Computed values

## V₂RhGa (No. 139), (100) surface, 10.3 Å thick layer
PBEsol results
density of states N(E) averaged over approximately EF ± 0.2 eV: 1.018 states/eV per atom

## Co₃Se₄O₁₀Cl₂ (No. 12), Ga(Co) (site 1 of 2), 1/6 substitution
PBEsol+DMFT results
maximum dynamically screened moment of a d shell in the paramagnetic state: 2.887 μB
largest instantaneous d-electron local moment: 2.909 μB

## CuAg₃Cd₂Si₂Te₈ (No. 5)
WC results
calculated E_gap: 0.3 eV

## NiAs-type SnCu, Pt(Sn), 1/16 substitution
r2SCAN+D3(BJ)-ATM results
density of states N(E) averaged over approximately EF ± 0.4 eV: 0.331 states/eV per atom

## Ta₂Co₆B (No. 225)
PBEsol+DMFT results
maximum dynamically screened moment of a d shell in the paramagnetic state: 0.164 μB
largest instantaneous d-electron local moment: 1.416 μB
quasiparticle mass enhancement: 1.432

## Nb₄Cu₃ (No. 65), Co(Cu), 1/12 substitution
r2SCAN results
substitution energy E_sub: 0.0 eV

## Hf₄C₂AsTe (No. 187), (112̄0) surface, 3.4 Å thick layer
HSE06 results
remark: doubtful: it includes the strain energy of another functional's geometry
specific surface energy: 1.4 J/m^2

## K₂AuCoO₄ (No. 38), (010) surface, 4.4 Å thick layer
r2SCAN results
IP: 3.1 eV